First-principles data

Compound & Space group & System & Method & net magnetic moment μ [Bohr magnetons per atom] \\
\hline
MnNbO$_6$Zn$_2$ & P1 & - & PBEsol & 0.4 \\
CoSrNa2O4 (100) surface & I-4 & 11.4 Å thick & r²SCAN+rVV10 & 0.4 \\